gaseous SnH3(hmds)⁺, doublet, cation of: (bis(trimethylsilyl)amido)trihydridotin by ωB97X-D3(BJ) => Hirshfeld atomic charge of Sn 0.55 e, net Hirshfeld charge on each monatomic H ligand of the central Sn -0.04 e, Hirshfeld charge on the hexamethyldisilazide ligand 0.59 e, Hirshfeld Nα − Nβ for the Sn atom 0.02, Hirshfeld ρs per terminal H at the central Sn 0.01, Hirshfeld spin population on the bis(trimethylsilyl)amido ligand 0.96